| compound | system | functional | remark | overall activation energy (no ZPE) [eV] |
|---|---|---|---|---|
| outward N diffusion at NiAl(110) (Al/Ni termination) | 5.7 nitrogen adatoms per square nanometer (4 per cell), all left on the surface but the most weakly bound, which reaches its best buried site no deeper than 2.15 Å from its best site 2.15 to 4.3 Å down | BEEF-vdW on rescaled rev-vdW-DF2 geometries | not checked against measurements | 0.10 |